Computed values

| compound | space group | functional | result |
|---|---|---|---|
| tetragonal YSc2SnN | P4/mmm | DFT-r2SCAN | optical reflectivity R at 450 nm 39 %; optical reflectivity R at 550 nm 32 %; optical reflectivity R at 633 nm 38 %; optical reflectivity R at 650 nm 42 % |
| hexagonal Mn3SnO8 | P63mc | r2SCAN+U shifted to the HSE06 gap | n_⊥c (λ = 589 nm) 2.53; RI at 589 nm (along c) 2.33 |